Calculated properties

DFT-r2SCAN predicts that Cs2InF5 in P4/mmm, #123 has a volume of 23.5 Å³/atom.
DFT-HSE06 predicts that AgGaClBr3 in P1, #1 has a calculated smallest direct gap of 4.237 eV.
DFT-r2SCAN predicts that HfZrSi2O8 in Cm, #8 has a mean distance from the Si site to its 6 nearest neighbours of 1.917 Å.
GFN1-xTB (tight binding) predicts that ordered Si0.5Ge0.5 in P-4m2, #115 has a volume of 23.1 Å³/atom.
DFT-PBEsol gives MnCo7 in Fm-3m, #225 (+1% biaxial strain in the (110) plane) a volume of 10.7 Å³/atom.
DFT-PBEsol predicts that RuO2 in C2/m has a density of states within about 0.2 eV of the Fermi level of 0.537 states/eV per atom, a shear modulus (Hill average) of 62.97 GPa, a Young's modulus (Hill average) of 169.9 GPa, a Poisson's ratio (Hill average) of 0.349, a longitudinal speed of sound in a polycrystal of 6.371 km/s and a transverse speed of sound in a polycrystal of 3.066 km/s.
DFT-PBEsol gives Ni2Pt in P-3m1 (on the lattice of Ir2Pt) an elastic constant C12 of 65.31 GPa, an elastic constant C13 of 43.66 GPa, an elastic constant C33 of 146.4 GPa, an elastic constant C44 of 39.74 GPa, a largest spin moment on one atom of 0.796 μB and a Poisson's ratio (Hill average) of 0.256.
DFT (LDA) gives SnV3S5Te3 in P3m1, #156 a density of states within about 0.4 eV of the Fermi level of 0.607 states/eV per atom, a spin polarisation near the Fermi level of -16.10 % and a largest spin moment on one atom of 0.746 μB.